Zn2Hg2SeTe3 in Pm
functional: PBEsol
atomic volume: 30 Å3/atom